First-principles data

rev-vdW-DF2 gives (CH3)3CNH2 on C6H6-precovered Mo(110) (1.7 C6H6/nm²) (1.75 nm² of surface per periodic cell) a shortest N-Mo distance (adsorbate N, surface Mo) of 2.33 Å, a longest carbon-carbon bond length in the adsorbate of 1.54 Å and an internal C-N bond length of the adsorbate of 1.51 Å.
rev-vdW-DF2 predicts that SiCl2N(CH3)2 on Si-terminated Mo5Si3(110) has a shortest N-Mo distance (adsorbate N, surface Mo) of 2.44 Å, a shortest Si-Mo distance (adsorbate Si, surface Mo) of 2.47 Å, an internal C-N bond length of the adsorbate of 1.49 Å, an internal N-Si bond length of the adsorbate of 1.83 Å and a longest intra-adsorbate Si-Cl bond length of 2.13 Å.